Calculated properties

Ni2MoO5 (#2) by r²SCAN+U -> ρ_calc 5.51 g/cm^3, decomposition energy (negative if stable) 118 meV per atom
Pt2ScInTe5 (I4/mcm) by r²SCAN+rVV10 -> ρ_calc 8.54 g/cm^3, decomposition energy (negative if stable) 299 meV per atom, cohesive energy (E_coh) 3.95 eV atom⁻¹, density of states at the Fermi level 0.63 per eV per atom
Li3LaAs2 (#164) by r²SCAN+rVV10 -> ρ_calc 4.49 g/cm^3, decomposition energy (negative if stable) -22 meV per atom, cohesive energy (E_coh) 3.71 eV atom⁻¹
MgAg4Bi2 (#12) by r²SCAN+rVV10 -> ρ_calc 9.18 g/cm^3, decomposition energy (negative if stable) 28 meV per atom, cohesive energy (E_coh) 2.84 eV atom⁻¹, density of states at the Fermi level 0.27 per eV per atom
Ni7Ge (#225) by DFT (r2SCAN) -> ρ_calc 9.28 g/cm^3, decomposition energy (negative if stable) 21 meV per atom, cohesive energy (E_coh) 4.66 eV atom⁻¹, density of states at the Fermi level 0.85 per eV per atom
HfRu2Se6 (Pnnm) by r²SCAN+rVV10 -> ρ_calc 7.76 g/cm^3, cohesive energy (E_coh) 4.61 eV atom⁻¹, density of states at the Fermi level 0.034 per eV per atom
LuNiGa2S5 (#7) by r²SCAN+rVV10 -> ρ_calc 4.83 g/cm^3, cohesive energy (E_coh) 4.55 eV atom⁻¹, density of states at the Fermi level 0.089 per eV per atom
CaScCF (#10) by DFT (r2SCAN) -> ρ_calc 2.72 g/cm^3, decomposition energy (negative if stable) 127 meV per atom, cohesive energy (E_coh) 5.43 eV atom⁻¹, density of states at the Fermi level 0.14 per eV per atom